Calculations on N substituting for C (site 3 of 10) in monoclinic TiSiC2 (Cm, No. 8) (substitution level 1/20) with r²SCAN+D3(BJ) (remark: doubtful) yield a net magnetic moment of the simulation cell (spin only) of 0.439 μ_B and a maximum site-projected spin moment of 0.069 μ_B.
With DFT-PBEsol, we obtain for a neutral P antisite on the Al site (3-fold site) in trigonal Al2NP (P3m1, No. 156) (36-site supercell) (remark: doubtful) a net magnetic moment of the simulation cell (spin only) of 0.226 μ_B and a maximum site-projected spin moment of 0.106 μ_B.
Calculations on Ge substituting for Ga in a sheet of ordered In0.5Ga0.5S (11.1% Ge substitution) with DFT-HSE06 (remark: doubtful) yield a net magnetic moment of the simulation cell (spin only) of 1 μ_B.
With DFT-r2SCAN, we obtain for vanadium substituting for Si (site 1 of 2) in rhombohedral MgZnSi2O6 (R3, No. 146) (substitution level 1/8) a net magnetic moment of the simulation cell (spin only) of 1 μ_B and a maximum site-projected spin moment of 0.798 μ_B.
With DFT-PBE, we obtain for Ti substituting for Sc in hexagonal scandium oxysulfide (P6_3/mmc, No. 194) (substitution level 1/12) (remark: doubtful) a net magnetic moment of the simulation cell (spin only) of 0.975 μ_B.
Calculations on Cd substituting for Ga in rhombohedral IGZO (R3m, No. 160) (substitution level 1/4) with DFT (LDA) (remark: doubtful: the moment doesn't fit the electron count, so bands are partly filled on this k-mesh) yield a net magnetic moment of the simulation cell (spin only) of 0.788 μ_B and a maximum site-projected spin moment of 0.118 μ_B.
Calculations on P substituting for S (site 1 of 5) in trigonal ordered ZnS0.625Se0.375 (P3m1, No. 156) (6.67% P substitution) with DFT (LDA) (remark: doubtful) yield a net magnetic moment of the simulation cell (spin only) of 0.000 μ_B and a maximum site-projected spin moment of 0.000 μ_B.
Calculations on Ta substituting for W in tetragonal ordered W0.5Mo0.5O3 (P4cc, No. 103) (substitution level 1/4) with optB88-vdW (remark: doubtful: the moment doesn't fit the electron count, so bands are partly filled on this k-mesh) yield a net magnetic moment of the simulation cell (spin only) of 0.512 μ_B and a maximum site-projected spin moment of 0.067 μ_B.